First-principles data

## fcc nickel, (001)-oriented surface, film 10.6 angstroms in thickness
r2SCAN meta-GGA results
specific surface energy: 2.56 J/m²
lab value: Ni (Fm-3m): mean surface energy = 1.9 J/m²

## CaF2-type AuIn2, (111)-oriented surface, film 11.6 angstroms in thickness
DFT (PBE) results
computed band-gap energy: 0.00 eV
lab value: bulk AuIn2 (Fm-3m): band gap = 0 eV (a metal, no gap)

## rutile vanadium dioxide (space group P42/mnm), (001)-oriented surface, film 7.0 angstroms in thickness
WC results
vacuum work function: 4.35 eV
lab value: VO2 (P21/c): work function = 4.81 eV

## tetragonal zirconium oxide (ZrO2) (space group P42/nmc)
DFT (PBEsol) results
remark: doubtful: it includes the strain energy of another functional's geometry
enthalpy of formation: -3.52 eV per atom
lab value: ZrO2 (monoclinic, P21/c): formation enthalpy = -1100.6 kJ/mol (298 K)